First-principles data

With HSE03, we obtain for Rh3CoCu6Al2 (Cm) an electronic DOS in a window of about ±0.4 eV centered on the Fermi energy of 0.306 states/eV per atom, a degree of spin polarisation around E_F of -15.07 % and a highest spin magnetic moment among all atomic sites of 2.396 μB.
Calculations on CuGaO2 (C2) (C2 order) with r2SCAN-L (remark: doubtful: the average over energy may be far from the value at the Fermi level itself, and can even change the other way) yield an electronic DOS in a window of about ±0.4 eV centered on the Fermi energy of 0.321 states/eV per atom.
With LDA, we obtain for monoclinic As₂S₃O₂ (#15) (remark: doubtful) an electronic DOS in a window of about ±0.4 eV centered on the Fermi energy of 0.286 states/eV per atom.
Calculations on tetragonal Ca₂V₂Ni₁₁Pd (#139) with PBEsol yield an electronic DOS in a window of about ±0.4 eV centered on the Fermi energy of 0.903 states/eV per atom.
With SCAN+rVV10, we obtain for Ti6VCrMn8 (I4/mmm) an electronic DOS in a window of about ±0.4 eV centered on the Fermi energy of 0.874 states/eV per atom.
With HSE06, we obtain for tetragonal ordered Sr₀.₅Ca₀.₅Se₂ (#123) an electronic DOS in a window of about ±0.4 eV centered on the Fermi energy of 0.285 states/eV per atom.
Calculations on trigonal RaIrPtO₆ (#162) with GAM yield an electronic DOS in a window of about ±0.4 eV centered on the Fermi energy of 0.636 states/eV per atom and an E − E(P312 ordering) of 15.26 meV/atom.
Calculations on monoclinic TaMnSe₅ (#11) (uniaxially strained by +0.75% along [010]) with rVV10 (remark: not the ground state) yield an electronic DOS in a window of about ±0.4 eV centered on the Fermi energy of 0.404 states/eV per atom, a degree of spin polarisation around E_F of 22.95 %, a highest spin magnetic moment among all atomic sites of 3.444 μB, an elastic strain energy of 0.422 meV/atom and a uniaxial normal stress (compression negative) of 0.805 GPa.
With PBEsol+U+SOC, we obtain for orthorhombic Sc₂IrCrO₈ (#65) an electronic DOS in a window of about ±0.4 eV centered on the Fermi energy of 0.449 states/eV per atom, a highest spin magnetic moment among all atomic sites of 2.042 μB and a maximum on-site orbital magnetic moment (absolute value) of 0.071 μB.
Calculations on trigonal AuCu₅Sn₆ (#164) with r2SCAN yield an electronic DOS in a window of about ±0.4 eV centered on the Fermi energy of 0.313 states/eV per atom.
Calculations on rhombohedral Mn₂Ti₃AlS₈ (#166) with r2SCAN+rVV10 yield an electronic DOS in a window of about ±0.4 eV centered on the Fermi energy of 0.422 states/eV per atom, a degree of spin polarisation around E_F of -87.75 % and a highest spin magnetic moment among all atomic sites of 4.189 μB.
Calculations on PtFe6Ni7 (P4/mmm) (at 4.5 GPa) with r2SCAN yield an electronic DOS in a window of about ±0.4 eV centered on the Fermi energy of 0.719 states/eV per atom, a degree of spin polarisation around E_F of -56.51 % and a highest spin magnetic moment among all atomic sites of 2.945 μB.